Computed values

gas-phase dissociative electron attachment e⁻ + RhCp(C2H4)2 → Rh(C2H4)2⁻ + Cp by PBE0-D3(BJ)//ωB97X-D3(BJ) (remark: not checked against measurements) => thermochemical threshold energy at 0 K 2.36 eV
dissociative electron attachment to gas-phase FeI3 yielding I⁻ and FeI2 by PBE0-D3(BJ)//ωB97X-D3(BJ) (remark: not checked against measurements) => thermochemical threshold energy at 0 K -1.61 eV